DFT results

amorphous InGaZnO4 (cooled at 3 K/ps), O atom (bonded to 1 In and 2 Ga at 1.83 to 2.16 Å) (the higher in coupling of 2 such), defect-free, quenched sample 1 / r²SCAN with semicore states (remark: such values missed their lab check; a learned potential made the glass) / electric quadrupole coupling constant C_Q of the O-17 nucleus 4.36 MHz
Σ53 (950)[001] symmetric tilt grain boundary in bcc Mo / LAK + Landauer transport (remark: the same calculation in r2SCAN missed its lab check) / area-normalized resistance 0.873 fΩ m² / 1 − T̄ (T̄ = mean electron transmission probability) 50.3 % / Landauer conductance per unit area 0.5764 ×10¹⁵ S/m²